Calculated properties

formula & space group & case & functional & remark & result \\
\hline
PdPt2Sn4 intermetallic & No. 166 & - & PBEsol with spin–orbit coupling & - & phonon energy at which the cumulative resistivity at 77 K reaches 50% of its total 8.1 meV \\
C6H10S & No. 15 & - & r2SCAN+rVV10 & - & maximum phonon wavenumber 3206 cm^-1; mean phonon frequency 1235 cm^-1; TD derived from the average phonon frequency 2369 K; max. phononic bandgap width 1333 cm^-1; zero-point energy correction 229.6 meV per atom; specific isochoric heat capacity cv at T = 298 K 1.33 J/(g K) \\
Ca3SbBO3 & P63/mmc & - & r²SCAN & - & r.m.s. amplitude of thermal vibration of O along the c-axis at T = 298 K 0.105 angstrom; square root of the mean-square displacement (MSD) of O along an axis normal to c at 298 K 0.094 angstrom \\
Rb2CdCl4 & I4/mmm & electrons & r2SCAN with spin–orbit coupling & - & max. power factor/τ (T = 300 K) 3.3 ×10¹⁰ W/(m K² s); max. power factor/τ (T = 600 K) 10 ×10¹⁰ W/(m K² s); max. power factor/τ (T = 900 K) 18 ×10¹⁰ W/(m K² s) \\
PrSbO4 & No. 14 & - & r²SCAN & - & conduction-band Fröhlich electron–phonon coupling constant 2.01; polaron binding energy E_pol (electron) 126 meV; m*_pol (electron) 0.81 mₑ; dimensionless Fröhlich hole–phonon coupling constant 5.71; average energy of the polar longitudinal-optic modes 61 meV \\
lithium molybdenum sulfide (LiMoS2) & No. 2 & - & r²SCAN & - & high-frequency dielectric constant ε∞ 11.6; ionic dielectric constant ε_ion 3.68; refr. index 3.40; birefringence magnitude 1.322; optical reflectivity at photon energies below Eg 0.298; clamped-ion polarisability 11.5 Å³ per formula unit \\
barium yttrium niobate & No. 87 & - & r²SCAN & - & mean on-site force constant Φii of Ba 89 N/m; mean on-site force constant Φii of Y 254 N/m; mean on-site force constant Φii of Nb 425 N/m; mean on-site force constant Φii of O 156 N/m \\
Ag2HgSiSe2S2 & C2 & - & r²SCAN & signs depend on the cell's orientation & piezoelectric strain coefficient d14 -11.0 pC/N; piezoelectric strain coefficient d16 12.8 pC/N; piezoelectric strain coefficient d21 1.7 pC/N; piezoelectric strain coefficient d22 -2.8 pC/N; piezoelectric strain coefficient d23 -3.3 pC/N; piezoelectric strain coefficient d25 -27.4 pC/N \\
AgAlSiSe4 & I-4 & - & r2SCAN and r2SCAN+rVV10 & - & high-frequency dielectric constant ε∞ 5.97; ionic dielectric constant ε_ion 2.26; refr. index 2.44; birefringence magnitude 0.010; optical reflectivity at photon energies below Eg 0.176; clamped-ion polarisability 26.0 Å³ per formula unit \\
bismuth copper scandium sulfide (Bi2CuScS5) & No. 36 & hole transport & r2SCAN with spin–orbit coupling & The undoped crystal's own electrons and holes change the coefficient by 10 μV/K or more up to 10¹⁸ per cm³ at 600 K and up to 10¹⁹ at 900 K, and the second set's often at heavier doping and lower temperature too. Those values, of which some even have their sign reversed, hang on the gap, and on giving electrons and holes the same relaxation time. r2SCAN usually makes a gap too narrow. HSE06 gives these bands a gap of 1.32 eV & absolute Seebeck coefficient S(T = 900 K) at doping level N = 1e+18 cm⁻³ -37 μV K⁻¹; absolute Seebeck coefficient S(T = 900 K) at doping level N = 1e+19 cm⁻³ 407 μV K⁻¹; absolute Seebeck coefficient S(T = 900 K) at doping level N = 1e+20 cm⁻³ 311 μV K⁻¹; absolute Seebeck coefficient S(T = 900 K) at doping level N = 1e+21 cm⁻³ 146 μV K⁻¹ \\
cesium hexachloroplutonate(IV) & No. 164 & - & r2SCAN+rVV10 and HSE06 & - & position of the strongest infrared absorption band 261 cm^-1; band strength A of the most intense IR absorption 562 km/mol; total infrared intensity 1048 km/mol; highest polar LO phonon frequency 294 cm^-1 \\
SrBi3Fe3TiO12 & No. 146 & - & r2SCAN+U & without LO-TO splitting & highest optical phonon frequency at Γ 752 cm^-1 \\